DFT results

AlCu2Pd (P4/mmm, #123) / r2SCAN / C13: 129.7 GPa / C33: 202.1 GPa / C44: 83.42 GPa / Hill-averaged Poisson ratio: 0.346